Calculated properties

When triclinic In3GaAl2P6 (No. 1) is calculated with hybrid DFT (HSE06) (remark: doubtful: it includes the strain energy of another functional's geometry), the energy of mixing from Ga2AlP3 and In2AlP3 in the Imm2 structure is 7.085 meV/atom.